Computed values

Calculations on the etch step HBr(g) → Br (on 3 Ru) + H (on 3 Ru) (HBr breaking its H-Br bond) on adsorbate-free Ru(0001) (1.01 nm² cell) with r2SCAN+rVV10 yield a ΔZPE of reaction (separated reactants → product) of 0.02 eV.